Calculated properties

rutile TiO<sub>2</sub>, H interstitial (H<sub>i</sub>), charge 0, spin 1/2, about C1 symmetry, nucleus: Ti with 6 O at 1.91 to 2.00 Å, 3.5 Å from the atom with the most spin; PBEsol on HSE06 geometries (remark: not checked against measurements; the sign means little, as η is near 1); ⁴⁷Ti quadrupolar coupling constant: -10.8 MHz